Computed values

1. NbWMo (C2/m): SevenNet-0 (machine-learned potential) volume 16.7 Å³ per atom
2. V3Ru2Fe2 (C2/m), parallel spins: HISS net magnetic moment 0.21 μB per atom
3. C30H10F6N2O4S2 (P21/c), P = 2 GPa: rVV10 lowest optical phonon at the zone centre (negative if imaginary) 44.22 cm⁻¹
4. Sn2Zn2SeTe3 (P3m1): DFT (LDA) (remark: doubtful: it includes the strain energy of another functional's geometry) formation energy -0.13 eV per atom
5. MgScSi6 (P4/mmm): PET-OMat-S (machine-learned potential) elastic constant C44 30.90 GPa, Poisson's ratio (Hill average) 0.363, longitudinal speed of sound in a polycrystal 5.833 km/s, transverse speed of sound in a polycrystal 2.702 km/s, elastic Debye temperature 362.6 K
6. Ni9AlSn2 (P4/mmm): DFT-r2SCAN (remark: doubtful: it includes the strain energy of another functional's geometry) formation energy -0.22 eV per atom
7. Fe5Co4Ni (P4/m): MACE-MPA-0 (machine-learned potential) shear modulus (Hill average) 92.73 GPa, Young's modulus (Hill average) 240.8 GPa, elastic constant C11 321.9 GPa, elastic constant C12 108.2 GPa, elastic constant C13 166.7 GPa, elastic constant C33 266.8 GPa
8. Ba2NiPtRu2Ge4 (P-4m2), under biaxial strain of +2.25% in the (001) plane: TM density of states within about 0.2 eV of the Fermi level 0.449 states/eV per atom
9. C18H10Cl2Sb2O4 (P21/c): rVV10 bulk modulus 17 GPa
10. VTe (vanadium monotelluride) (Cmcm), under biaxial strain of -1% in the (001) plane: DFT-PBEsol net magnetic moment 0.00 μB per atom
11. Ti2MoTe6 (P-6m2), in the unit cell of W2MoTe6: r2SCAN+rVV10 mean distance to the nearest neighbour 2.739 Å, mean distance from the Ti site to its 6 nearest neighbours 2.746 Å
12. post-perovskite CaPtO3: DFT-PBEsol mean electron effective mass 1.03 electron masses
13. NaNCO (R3m), under biaxial strain of +2.4% in the (0001) plane: DFT-PBEsol static dielectric constant 4.5
14. Cs2TeAt6 (I4/mmm): DFT-PBEsol (remark: doubtful) hole mass (harmonic mean over directions) 0.595 m_e
15. CrSi (P213), -1.5% uniaxial strain along [110]: LAK calculated band gap 0.00 eV [experiment: unstrained CrSi (P213): band gap = 0 eV (metallic, no gap)]
16. Ta8Ru3Zn (P4/mmm), P = 12 GPa: DFT-r2SCAN change in volume -4.625 %
17. CrPt4Ni3 (I4/mmm): DFT-r2SCAN (remark: doubtful) shear modulus (Hill average) 103.8 GPa, Young's modulus (Hill average) 269.4 GPa, elastic constant C11 329.1 GPa, elastic constant C12 183.1 GPa, elastic constant C13 168.2 GPa, elastic constant C33 310.2 GPa
18. Ga2B2N3As (Imm2): DFT-r2SCAN hole mass (harmonic mean over directions) 0.594 m_e
19. In2Al4As5Bi (P3m1): SOGGA (remark: without LO-TO splitting) highest zone-center phonon frequency 359 cm⁻¹
20. Ag6AsPSe8 (Pm): DFT-r2SCAN volume 24.8 Å³ per atom
21. Mg2AgAuS4 (Cmmm): DFT-r2SCAN density 4.938 g/cm³, mean distance to the nearest neighbour 2.382 Å, lattice constant a 6.689 Å, lattice constant b 13.30 Å, lattice constant c 3.641 Å, mean distance from the S site to its first shell of neighbours 2.517 Å
22. AlAgMo2O8 (P-3m1): DFT-PBEsol static dielectric constant 9.1
23. BeSe (P-3m1): DFT (LDA) elastic constant C33 33.88 GPa, elastic constant C44 5.55 GPa, Poisson's ratio (Hill average) 0.259
24. Ag2Cr3TaS8 (R-3m), parallel spins: DFT-HSE06 largest spin moment on one atom 3.032 μB